DFT results

Q: What does LAK give for a V_O defect in the Mo(110)–m-HfO2(010)–Mo(110) sandwich (interface #2, 2.2 Å from the electrode's outermost atomic layer, first shell of 2 Hf and 1 Mo, 9.4×10¹³/cm²) (remark: one site in one model)?
A: The number of Bader electrons that the electrode gains from the defect is 0.79.

Q: What does DFT-LDA give for cubic zinc-blende GaN with 33.3% of the cations substituted by Sc (fully relaxed, single Ga32Sc16N48 SQS)?
A: The lattice constant a is 4.572 Å.

Task: estimate the B3LYP-D4/C-PCM result for the Si(NH2)F2-NHSiH3 cluster model of silicon nitride at the third transition state of Si–N cleavage by H3PO4(aq) (3 further explicit waters, etchant at 1 mol/L, associative path; at this point: H transfer).
Answer: Si-N distance (bond to the leaving group) 1.840 Å and magnitude of the imaginary frequency 423 cm-1

Q: What does r2SCAN meta-GGA give for the IDB* configuration of the (10-10) inversion domain boundary in indium(III) arsenide in P63mc (spacing between periodic images d = 30 Å) (remark: not checked against measurements; a shift away from the gap comes only from the repetition)?
A: The calculated band gap narrowing is -0.027 eV, the valence band edge relative to the perfect crystal's is -0.010 eV and the conduction band edge relative to the perfect crystal's is 0.017 eV.

Task: estimate the r2SCAN-D4//ωB97X-D3(BJ) result for the gas-phase dissociative ionization e⁻ + Rh(C5Me5)(CO)2 → Rh(C5Me5)(CO) + CO⁺ + 2 e⁻ (remark: not checked against measurements; a ground state's spin is unsure).
Answer: thermochemical threshold energy at 0 K 16.39 eV

Task: estimate the HSE06 ΔSCF result for an Al atom (bonded to 3 O at 1.79 to 1.84 Å and 1 Al at 2.62 Å; 1.5 Å from the defect's centre; 4.7 Å into the amorphous Al2O3 from the interface) at an O vacancy (charge 0; 5.2 Å into the amorphous Al2O3 from the interface) in a stack of a-ZrO2/a-Al2O3 stack (remark: atoms' shifts narrowly missed their lab check; one small model of the interface; the frozen core made Al's shifts 12% off in test molecules).
Answer: core-level Al 2p binding-energy shift (relative to the mean line inside the amorphous Al2O3 without the defect) -1.25 eV

Task: estimate the HSE06//r2SCAN+rVV10 result for alpha-cristobalite SiO2(101) initially bearing 4.9 × 10¹⁴ F/cm², with one O replaced by 2 F at each of 1.2 × 10¹⁴ sites/cm² (surface area of 1.63 nm² per cell).
Answer: highest occupied level of the slab's upper half (relative to vacuum) -10.41 eV and lowest unoccupied level of the slab's upper half (relative to vacuum) -2.10 eV

Q: What does r2SCAN + Landauer transport give for tantalum as an impurity at the Σ = 11 (332) symmetrical tilt boundary about [1-10] in b.c.c. molybdenum (substitutional solute on the Mo site, 4.3 atoms nm⁻²) (remark: this method missed its lab check on pure metals' clean boundaries; may not be converged)?
A: The specific resistance added to the clean boundary's is -0.026 fΩ m², the specific resistance is 0.888 fΩ m², the mean electron reflection probability is 51.7 % and the Landauer conductance per area is 0.5817 ×10¹⁵ S/m².

Q: What does r2SCAN meta-GGA give for a Ga atom (bonded to 4 O; 3.30 Å from the defect) at interstitial H (charge -1; as a hydroxyl; nearest metals Zn at 2.4 Å, Zn at 2.5 Å, In at 2.6 Å, In at 2.6 Å and In at 3.1 Å) in amorphous multicomponent oxide with In, Ga and Zn cations in a mole ratio of 5:1:6 (remark: such values missed their lab check; a learned potential made the glass; it may ionize in a larger cell; metals trap two of the electrons, and in HSE06 such forms are almost never as stable as charge +1; includes a lasting rearrangement of the glass)?
A: The quadrupole coupling C_Q of ⁷¹Ga is 24.8 MHz and the field-gradient asymmetry η is 0.25.

Q: What does HSE06 hybrid DFT give for hydrogen interstitial near the heterointerface of an amorphous Al2O3 film on amorphous In3GaZn2O8 (3.2 Å deep in the amorphous Al2O3 measured from interface #1, number of bonds: 1 to O for charge +1 e, 3 to Al for charge -1 e) (remark: one site in one model; a metastable level; this method missed its lab check)?
A: The transition level above valence band of amorphous In3GaZn2O8 (0/-1) is 2.23 eV, the transition level below conduction band of amorphous In3GaZn2O8 (0/-1) is 0.04 eV, the transition level above valence band of amorphous Al2O3 (0/-1) is 2.21 eV and the transition level below conduction band of amorphous Al2O3 (0/-1) is 3.23 eV.

Q: What does r2SCAN+rVV10 give for a freestanding (101)-oriented rutile TiO2 (P42/mnm) film 6 cation layers thick (clean slab with optimized in-plane lattice vectors, areas as cleaved) (remark: not checked against measurements)?
A: The spacing between cation layers 1 and 2 (counted from the surface, mean of both faces) is 2.350 Å, the spacing between cation layers 2 and 3 (counted from the surface, mean of both faces) is 2.565 Å and the spacing between cation layers 3 and 4 (counted from the surface, mean of both faces) is 2.422 Å.

Q: What does HSE06 ΔSCF on r2SCAN+rVV10 geometries give for a B atom (in BCl2H5HfN3; bonded to 2 N and 2 Cl) of the adsorbed product of the step Hf-N-H* + BCl3 → Hf-N-BCl2* + HCl (earlier: HfCl4 binds at N-H and loses Cl as HCl, then NH3 replaces the grafted group's Cl with NH2, releasing HCl (three times)) on (0001) face of beta-Si3N4 bearing 6.0 NH2 and 6.0 NH species per square nanometre (surface concentration Γ = 0.67 nm⁻²) (remark: not checked against measurements; the product may have lower forms)?
A: The core-level B 1s binding-energy shift (relative to B bonded to 3 Cl in gaseous BCl3) is -5.14 eV.

Task: estimate the DD-r2SCAN result for the Se-O pair (Se_Si–O_i) in elemental silicon (net spin moment: 1 μB for charge +1, 0 μB for charge 0) (remark: such barriers missed their lab check, and real ones can be far lower).
Answer: Marcus capture barrier (electron capture at charge +1) 0.52 eV

Q: What does r2SCAN+rVV10 give for an Au substitutional on In in indium(III) phosphide (remark: the spin is unsure)?
A: The unpaired electrons (charge 0) is 2, the unpaired electrons (charge -1) is 1, the unpaired electrons (charge -2) is 0.0, the local moment on the Au atom (charge 0, in its PAW sphere) is 0.29 μB and the local moment on the Au atom (charge -1, in its PAW sphere) is 0.16 μB.

Task: estimate the ωB97M-V//ωB97X-D3(BJ) result for gaseous GaMe(Me-amd) (name: (N,N'-dimethylacetamidinato)(methyl)gallium).
Answer: Ga 4p share of the orbital emptied by vertical ionization 41 %, Ga 4s share of the orbital emptied by vertical ionization 26 %, C 2p share of the orbital emptied by vertical ionization 15 %, N 2p share of the orbital emptied by vertical ionization 6 %, share of the orbital emptied by vertical ionization that lies outside the free atoms' occupied shells 6 % and root-mean-square radius of the orbital emptied by vertical ionization 1.9 Å

Task: estimate the r2SCAN+rVV10 result for H2S/fluorinated m-ZrO2(-111) (18.0 F nm⁻²) (molecular adsorption, coverage 0.75 nm⁻²) (remark: not checked against measurements; the surface is metastable, as it has a lower form; a bond of the surface opens).
Answer: adsorption energy (negative if bound) -0.64 eV

Q: What does HSE06 on r2SCAN geometries give for an O atom (bonded to 2 In, 1 Ga and 1 Zn; 3.96 Å from the defect) at interstitial H (charge +1; as a hydroxyl; nearest metals Zn at 2.4 Å, Zn at 2.5 Å, In at 2.8 Å, Ga at 3.0 Å and In at 3.1 Å) in amorphous In-Ga-Zn oxide (In:Ga:Zn = 2:1:2) (remark: such values missed their lab check; a learned potential made the glass)?
A: The quadrupole coupling C_Q of ¹⁷O is 1.42 MHz.

Task: estimate the ωB97M-V//ωB97X-D3(BJ) result for gaseous Zr(NH2)(NMe2) (name: amido(dimethylamido)zirconium) (remark: a ground state's spin is unsure; spin-contaminated).
Answer: electronic energy of the triplet relative to the singlet 0.11 eV

Task: estimate the transition-state theory with Eckart tunneling on PBE0-D3(BJ)//ωB97X-D3(BJ) result for the gas-phase protolysis InCp + HCOOH → In(HCOO) + CpH (remark: the same calculation in ωB97M-V missed its lab check on rates).
Answer: log10 of the rate constant in cm³ molecule⁻¹ s⁻¹ (100 °C, high-pressure limit) -18.7, log10 of the rate constant in cm³ molecule⁻¹ s⁻¹ (200 °C, high-pressure limit) -17.7, log10 of the rate constant in cm³ molecule⁻¹ s⁻¹ (300 °C, high-pressure limit) -17.1 and log10 of the rate constant in cm³ molecule⁻¹ s⁻¹ (400 °C, high-pressure limit) -16.5

Q: What does r2SCAN meta-GGA give for an In atom (bonded to 5 O; 3.89 Å from the defect) at an O vacancy holding one H (charge +1; as H on metal; the missing O was bonded to 2 In and 1 Ga; nearest metals In at 1.8 Å, In at 2.0 Å, Ga at 2.8 Å, In at 3.6 Å and Ga at 3.7 Å) in amorphous In-Ga oxide (In:Ga = 1:1) (remark: such values missed their lab check, which had only other elements; a learned potential made the glass; includes a lasting rearrangement of the glass; the sign means little, as η is near 1)?
A: The quadrupole coupling C_Q of ¹¹⁵In is 214 MHz and the field-gradient asymmetry η is 0.93.

Q: What does r2SCAN-D4/SMD//B3LYP-D4 with no outer waters give for the aqueous conversion of [Ga(C2H6O2)(H2O)4]³⁺ (octahedral, singlet, ligand bound by 2 alcohol OH, protonated at coordinated alcohol O ×2) to [Ga(C2H6O2)(H2O)5]³⁺ (octahedral, singlet, ligand bound by 1 alcohol OH, protonated at alcohol O and coordinated alcohol O) (balanced by liquid water; ligand, in any protonation state: ethylene glycol) (remark: not checked against measurements)?
A: The standard Gibbs energy change at 25 °C is -11.3 kJ/mol.

Task: estimate the RPBE on r2SCAN+rVV10 geometries result for single Pt atom on free-standing monolayer 1H-MoSe2 with a V_MoSe3 vacancy complex (one Mo and three neighbouring Se, cut from the upper face) (remark: the same calculation in r2SCAN+rVV10 missed its lab check).
Answer: binding energy (at its deepest site, against the free atom, positive if bound) 5.57 eV and energy relative to an adatom on the pristine sheet (at its deepest site) -3.54 eV

Task: estimate the RPBE result for Si on Rh's site paired with one Rh vacancy in RhSi in Pnma (remark: the same calculation in r2SCAN missed its lab check on diffusion in compounds; a lower path may exist).
Answer: migration barrier (along c) 2.55 eV, activation energy of diffusion, formation plus migration (along c, stoichiometric crystal at 300 °C) 6.72 eV and migration barrier counted from the lowest metastable state on its path (along c) 2.47 eV

Task: estimate the r2SCAN+rVV10 result for monoclinic (P21/c) ZrO2 with La on 12.5% of the cation sites and Ta on 12.5% of the cation sites (stress-free, one quasi-random Zr24La4Ta4O64 cell).
Answer: mean Born effective charge of La 4.32 e, mean Born effective charge of Zr 5.34 e, mean Born effective charge of Ta 6.35 e and mean Born effective charge of O -2.67 e